Simulation summary

Task: estimate the PBEsol result for the (110) surface of CoPt2Cu (space group P4/mmm) (3.8 Å film).
Answer: density of states within about 0.2 eV of the Fermi level 1.100 states/eV per atom, spin polarisation near the Fermi level -53.37 % and largest spin moment on one atom 2.105 μB

Task: estimate the r2SCAN+SOC result for the (101) surface of ZrTa2Al4 (space group I4/mmm) (12.6 Å film).
Answer: density of states within about 0.2 eV of the Fermi level 0.492 states/eV per atom

Task: estimate the optB86b-vdW result for a (010) film of AlCu (about 8 Å thick (on the ordered crystal's own axes), with Ti for the outermost Al).
Answer: density of states within about 0.2 eV of the Fermi level 0.910 states/eV per atom

Q: What does N12 give for Sc3Zn4Al2 (space group C2/m)?
A: The density of states within about 0.2 eV of the Fermi level is 0.713 states/eV per atom.

Task: estimate the BEEF-vdW result for Sc4RuCu2Ga (space group R-3m).
Answer: density of states within about 0.2 eV of the Fermi level 0.580 states/eV per atom

Task: estimate the PBEsol result for the (111) surface of VRh3 (space group Pm-3m) (6.5 Å film).
Answer: density of states within about 0.2 eV of the Fermi level 1.114 states/eV per atom

Q: What does r2SCAN+rVV10 give for the (11-20) surface of Co3PdNi2 (space group P-6m2) (7.6 Å film)?
A: The density of states within about 0.2 eV of the Fermi level is 0.940 states/eV per atom, the spin polarisation near the Fermi level is -66.81 % and the largest spin moment on one atom is 2.197 μB.

Q: What does optB88-vdW give for W3GeSi5 (space group I4mm)?
A: The density of states within about 0.2 eV of the Fermi level is 0.110 states/eV per atom.

Task: estimate the r2SCAN+D4+SOC result for the (100) surface plane of MgLaZn2In (space group I-4m2) (6.6 Å film) (remark: doubtful).
Answer: density of states within about 0.2 eV of the Fermi level 0.760 states/eV per atom

Q: What does LDA give for Zr2B (space group R3m)?
A: The density of states within about 0.2 eV of the Fermi level is 0.813 states/eV per atom.

Q: What does r2SCAN give for the (110) surface plane of SrTl (space group Pm-3m) (17.0 Å film)?
A: The density of states within about 0.2 eV of the Fermi level is 0.649 states/eV per atom.

Q: What does optB88-vdW give for the (11-20) surface plane of YPt2Al (space group R-3m) (6.5 Å film)?
A: The density of states within about 0.2 eV of the Fermi level is 0.478 states/eV per atom.

Q: What does r2SCAN give for the (010) surface plane of VWAsP (space group Pmn2_1) (5.7 Å film)?
A: The density of states within about 0.2 eV of the Fermi level is 0.731 states/eV per atom.

Task: estimate the vdW-DF-cx result for the (10-11) surface of corundum-type V2O3 (space group R-3c) (7.9 Å film) (remark: doubtful).
Answer: density of states within about 0.2 eV of the Fermi level 0.520 states/eV per atom, spin polarisation near the Fermi level 51.27 % and largest spin moment on one atom 1.836 μB

Task: estimate the r2SCAN result for the (10-10) surface of YPd2Sb (space group P63/mmc) (11.7 Å film).
Answer: density of states within about 0.2 eV of the Fermi level 0.612 states/eV per atom

Q: What does HSE06 give for AlB2-type ScZn2?
A: The density of states within about 0.2 eV of the Fermi level is 0.443 states/eV per atom and the mean Fermi velocity is 6.714 10⁵ m/s.

Q: What does optB88-vdW give for WAu (space group Pm-3m)?
A: The density of states within about 0.2 eV of the Fermi level is 1.305 states/eV per atom and the mean Fermi velocity is 3.705 10⁵ m/s.

Q: What does HSE06 give for Ti2IrGe2 (space group C2/m)?
A: The density of states within about 0.2 eV of the Fermi level is 0.410 states/eV per atom.

Q: What does HISS give for the (11-20) surface plane of CoNiCu2 (space group R3m) (6.2 Å film)?
A: The density of states within about 0.2 eV of the Fermi level is 0.233 states/eV per atom, the spin polarisation near the Fermi level is 0.26 % and the largest spin moment on one atom is 2.197 μB.

Q: What does r2SCAN+rVV10 give for the (100) surface plane of cobalt distannide (space group I4/mcm) (9.4 Å film)?
A: The density of states within about 0.2 eV of the Fermi level is 0.663 states/eV per atom.

Task: estimate the LDA result for a (10-11)-oriented film of magnesium diboride (about 11 Å thick, with Au for the outermost Mg).
Answer: density of states within about 0.2 eV of the Fermi level 0.175 states/eV per atom

Task: estimate the PBEsol result for the (11-20) surface plane of VTa2NbC4 (space group R-3m) (6.2 Å film).
Answer: density of states within about 0.2 eV of the Fermi level 0.487 states/eV per atom

Task: estimate the HSE06 result for Ni2Sn3 (space group P6_3/mmc).
Answer: density of states within about 0.2 eV of the Fermi level 0.255 states/eV per atom

Q: What does r2SCAN+SOC give for YAuCuIn (space group F-43m)?
A: The density of states within about 0.2 eV of the Fermi level is 0.356 states/eV per atom and the mean Fermi velocity is 7.215 10⁵ m/s.

Task: estimate the r2SCAN+SOC result for the (110) surface plane of Nb3In (space group P4/mmm) (7.2 Å film).
Answer: density of states within about 0.2 eV of the Fermi level 0.949 states/eV per atom

Task: estimate the r2SCAN+SOC result for TiPt5 (space group Cmmm).
Answer: density of states within about 0.2 eV of the Fermi level 0.742 states/eV per atom

Task: estimate the PBEsol result for a (100)-oriented film of Rh4NiZn (about 13 Å thick (on the ordered crystal's own axes), with Pt for the outermost Ni).
Answer: density of states within about 0.2 eV of the Fermi level 1.521 states/eV per atom

Q: What does r2SCAN give for the (101) surface of Y4AgZn (space group P4/mmm) (10.2 Å film)?
A: The density of states within about 0.2 eV of the Fermi level is 1.333 states/eV per atom.

Task: estimate the HSEsol result for the (10-11) surface plane of Cr2Pd2C (space group R-3m) (7.2 Å film).
Answer: density of states within about 0.2 eV of the Fermi level 0.365 states/eV per atom, spin polarisation near the Fermi level 31.52 % and largest spin moment on one atom 2.936 μB

Task: estimate the LDA result for the (101) surface plane of nickel selenide (space group P4_2/mnm) (9.3 Å film).
Answer: density of states within about 0.2 eV of the Fermi level 0.866 states/eV per atom

Task: estimate the vdW-DF2 result for the (10-10) surface plane of Zr3IrNi2Zn3 (space group P-62m) (6.1 Å film).
Answer: density of states within about 0.2 eV of the Fermi level 1.101 states/eV per atom

Q: What does HSE06 give for the (11-20) surface plane of Zr4RuAlC2 (space group P-6m2) (4.9 Å film)?
A: The density of states within about 0.2 eV of the Fermi level is 0.549 states/eV per atom.